Computed values

- As dangling bond (backed by two Ga and one Al) with S in place of the As near the interface of Al2O3 on As-terminated GaAs(001), 1.0 Å into the GaAs from interface 2, the lower As-terminated (001) face of GaAs against Al2O3: r2SCAN (remark: one site in one model; not checked against measurements) passivation reaction energy (negative if exothermic) exchanging atoms with orthorhombic S8 and grey As (Fermi level at mid-gap of GaAs) -0.87 eV